DFT results

r2SCAN+rVV10 gives amorphous Al60Hf28Si12 oxynitride with 44% N (remark: a learned potential made the glass) a harmonic heat capacity (500 K) of 0.555 J/(g K) and a harmonic heat capacity (600 K) of 0.583 J/(g K).

r2SCAN+rVV10 predicts that (SiO2)0.66(MgO)0.34 glass (remark: a learned potential made the glass) has a harmonic heat capacity (100 K) of 0.271 J/(g K), a harmonic heat capacity (150 K) of 0.438 J/(g K), a harmonic heat capacity (200 K) of 0.576 J/(g K), a harmonic heat capacity (250 K) of 0.689 J/(g K), a harmonic heat capacity (300 K) of 0.780 J/(g K) and a harmonic heat capacity (400 K) of 0.915 J/(g K).